a-InGaZnO4 model prepared by cooling at 270 K/ps, Zn atom (bonded to 5 O; 3.72 Å from the defect) at an O vacancy holding one H (charge -1; as H on metal; the missing O was bonded to 2 In and 1 Ga; nearest metals In at 1.8 Å, Ga at 2.1 Å, In at 2.4 Å, In at 3.5 Å and Ga at 3.5 Å); HSE06 on r²SCAN geometries (remark: such values missed their lab check; a learned potential made the glass; it may ionize in a larger cell; metals trap two of the electrons, and in HSE06 such forms are almost never as stable as charge +1); ⁶⁷Zn quadrupolar coupling constant C_Q: 16.6 MHz